Computed values

Calculations on ZnBeSi2N4 (Pmn21) with DFT-HSE06 yield an assured HSE06 electron DOS effective mass of 0.44 mₑ and a minimum vertical separation between the two lowest conduction bands near the CBM (HSE06, up to 5 eV) of 0.82 eV.